Calculated properties

According to r²SCAN+rVV10, LaO(NO3) [#54] has an EFG V_zz (La) of 9.11 ×10²¹ V/m², an asymmetry parameter of the electric field gradient at La of 0.64, a La quadrupolar coupling magnitude of 45.4 MHz, a highest NQR transition frequency for La of 9.30 MHz, an EFG V_zz (N) of 0.92 ×10²¹ V/m² and an asymmetry parameter of the electric field gradient at N of 0.52.
According to r²SCAN, RuAlSi [P-1] has an EFG V_zz (Ru) of 5.09 ×10²¹ V/m², an asymmetry parameter of the electric field gradient at Ru of 0.29, a Ru quadrupolar coupling magnitude of 56.6 MHz, a highest NQR transition frequency for Ru of 16.7 MHz, an EFG V_zz (Al) of 1.62 ×10²¹ V/m² and an asymmetry parameter of the electric field gradient at Al of 0.87.
According to r²SCAN, YAuAl4Ge2 [#166] has an EFG V_zz (Y) of 0.53 ×10²¹ V/m², an asymmetry parameter of the electric field gradient at Y of 0.00, an EFG V_zz (Ge) of -3.08 ×10²¹ V/m², an asymmetry parameter of the electric field gradient at Ge of 0.00, a Ge quadrupolar coupling magnitude of 14.6 MHz and a highest NQR transition frequency for Ge of 2.43 MHz.
At the r²SCAN+rVV10 level, RaBiO2Br [#63] shows an EFG V_zz (O) of 6.17 ×10²¹ V/m², an asymmetry parameter of the electric field gradient at O of 0.76, an O quadrupolar coupling magnitude of 3.82 MHz, a highest NQR transition frequency for O of 1.05 MHz, an EFG V_zz (Br) of -0.82 ×10²¹ V/m² and an asymmetry parameter of the electric field gradient at Br of 0.21.